Formula & Symmetry & Case & Functional & Surface energy σ [J m-2] \\
\hline
WC-type niobium nitride(11$\bar{2}$0) surface & P$\bar{6}$m2 & 10.3-Å-thick slab & GGA-PBEsol & 3.2 \\